First-principles data

An O atom (bonded to 1 In, 1 Ga and 1 Zn; 3.01 Å from the defect) at an O vacancy holding two H (charge 0; as two H on metals; the missing O was bonded to 2 Ga and 2 Zn; nearest metals Ga at 1.8 Å, Zn at 2.1 Å, Ga at 2.7 Å, Zn at 2.7 Å and Zn at 3.6 Å) in low-density non-crystalline InGaZnO4 (mass density 5.24 g/cm³) was studied in LAK on r2SCAN geometries (remark: such values missed their lab check; a learned potential made the glass; includes a lasting rearrangement of the glass; the sign means little, as η is near 1), where its ¹⁷O C_Q equals 3.71 MHz.